hcp Er(0001)/hexagonal MoS2(0001) by r2SCAN+rVV10 (remark: this method failed a lab check: work of separation) -> work of separation (WoS) 1.83 J/m²